1. Ru4Rh5 in I4/mmm, neutral Rh vacancy (next to 6 Rh and 6 Ru), 27-atom cell: DFT (PBEsol) near-Fermi-level density of states (DOS, window half-width ≈ 0.4 eV) 1.082 states/eV per atom
2. cubic BaFeO3 in Pm-3m, cesium substitutional on barium (Cs_{Ba}), sublattice concentration 1/8: r2SCAN meta-GGA (remark: doubtful) near-Fermi-level density of states (DOS, window half-width ≈ 0.4 eV) 0.209 states/eV per atom, electron spin polarization in an energy window around E_F 18.66 %
3. MoAs in P3m1: DFT (PBEsol) near-Fermi-level density of states (DOS, window half-width ≈ 0.4 eV) 0.470 states/eV per atom
4. V3Ni in Pm-3n: r2SCAN meta-GGA near-Fermi-level density of states (DOS, window half-width ≈ 0.4 eV) 1.267 states/eV per atom
5. Hf6NiTe2 in P31m: HISS near-Fermi-level density of states (DOS, window half-width ≈ 0.4 eV) 0.445 states/eV per atom
6. Pt4PdNi3Ge8 in Cm, cobalt substitutional on nickel (Co_{Ni}) (site 3 of 3), sublattice concentration 1/6: SOGGA near-Fermi-level density of states (DOS, window half-width ≈ 0.4 eV) 0.305 states/eV per atom
7. Ca3Ir2B in C2/c, neutral calcium-site vacancy (V_{Ca}) (3-fold site), 24-atom supercell: DFT-LDA near-Fermi-level density of states (DOS, window half-width ≈ 0.4 eV) 0.402 states/eV per atom
8. ZrNbMoIr in F-43m, neutral niobium on the zirconium site (Nb_{Zr}), 32-atom supercell: r2SCAN+SOC near-Fermi-level density of states (DOS, window half-width ≈ 0.4 eV) 0.478 states/eV per atom
9. Ta2W4CN5 in P3m1, Ti substituting for W (site 1 of 4), 25% Ti: DFT (PBEsol) near-Fermi-level density of states (DOS, window half-width ≈ 0.4 eV) 0.332 states/eV per atom
10. Nb5Ru3 in P4/mmm, neutral Nb-on-Ru antisite (site 1 of 2), 32-atom cell: r2SCAN meta-GGA near-Fermi-level density of states (DOS, window half-width ≈ 0.4 eV) 0.965 states/eV per atom
11. Cu2MnSbS4 in I-42m, neutral antimony-site vacancy (V_{Sb}), 32-atom supercell: r2SCAN meta-GGA near-Fermi-level density of states (DOS, window half-width ≈ 0.4 eV) 0.400 states/eV per atom, electron spin polarization in an energy window around E_F 47.44 %, net magnetic moment of the simulation cell (spin only) 13.83 Bohr magnetons, highest spin magnetic moment among all atomic sites 4.140 Bohr magnetons
12. Ra2VNbO6 in I4/mmm: DFT (PBEsol) (remark: not the ground state) near-Fermi-level density of states (DOS, window half-width ≈ 0.4 eV) 0.328 states/eV per atom, electron spin polarization in an energy window around E_F 64.96 %, highest spin magnetic moment among all atomic sites 1.348 Bohr magnetons
13. ZrIrGe in Pnma: mBEEF near-Fermi-level density of states (DOS, window half-width ≈ 0.4 eV) 0.521 states/eV per atom
14. Pt2SSe2Te in Cm: optB88-vdW near-Fermi-level density of states (DOS, window half-width ≈ 0.4 eV) 0.230 states/eV per atom
15. Sn5Te7 in P-3m1, phosphorus substitutional on tellurium (P_{Te}) (site 1 of 4), sublattice concentration 1/21: DFT-LDA near-Fermi-level density of states (DOS, window half-width ≈ 0.4 eV) 0.470 states/eV per atom
16. La2Pd3InSn4 in P-4m2, neutral tin-site vacancy (V_{Sn}) (site 2 of 3), 30-atom supercell: DFT (PBEsol) near-Fermi-level density of states (DOS, window half-width ≈ 0.4 eV) 0.457 states/eV per atom